According to DFT (PBEsol), Al2AsIn2Sb3 in C2, no. 5 has a bulk modulus of 52 GPa.

At the PET-OMAD-S (machine-learned potential) level, Al2CIn in P6_3/mmc, no. 194 shows a bulk modulus of 105 GPa.

According to MACE-MPA-0 (machine-learned potential), AgGaZn2 in R3m, no. 160 has a bulk modulus of 62 GPa.

At the EAM (force field) level, AlPt3 in Pm-3m, no. 221 shows a bulk modulus of 245 GPa.

According to SevenNet-0 (machine-learned potential), Bi2Cs2K2Zn in R-3m, no. 166 has a bulk modulus of 6 GPa.

According to DFT (PBEsol), Pd3SSeTl2 in R3m, no. 160 has a bulk modulus of 69 GPa.

At the DFT (PBEsol) level, AsLa2Sb in P4/mmm, no. 123 shows a bulk modulus of 63 GPa.

At the PET-OMat-S (machine-learned potential) level, La3Cu4Al3In in R3m shows a bulk modulus of 71 GPa.

At the SevenNet-l3i5 (machine-learned potential) level, AlGeO3 in P-31m, no. 162 shows a bulk modulus of 128 GPa.

At the PET-OMat-S (machine-learned potential) level, Rh8Ta in I4/mmm, no. 139 shows a bulk modulus of 241 GPa.

According to PET-OMat-S (machine-learned potential), YS2 in C2/m has a bulk modulus of 69 GPa.

According to DFT (PBEsol), Fe11Si in Cmmm has a bulk modulus of 218 GPa.